Computed values

Rh on Hf's site in monoclinic HfO2 (space group P21/c) (net spin 1 μB at charge -2 and 0 μB at charge -3, in a metastable form at charge -3) was studied in DFT (r2SCAN) (remark: a lower electronic state was found; such values missed their lab check), where its relaxation energy (charge -2, from the geometry of charge -3) equals 1.83 eV and its relaxation energy (charge -3, from the geometry of charge -2) equals 1.64 eV.